First-principles data

Formula  Symmetry  Method  Remark  Result
RhCo2Sn  P4/mmm, tetragonal  r2SCAN  -  formation enthalpy -0.02 eV per atom
NaScBi2O6  R3  N12  doubtful  mean clamped-ion dielectric constant 6.347; orientationally averaged refractive index in the long-wavelength limit 2.519
Ca2AuIn3  Cm, monoclinic  HSE06  doubtful: it includes the strain energy of another functional's geometry  formation enthalpy -0.57 eV per atom
W3S5Se  P3m1, trigonal  GW (G0W0@HSE06)  -  computed electronic band gap 1.43 eV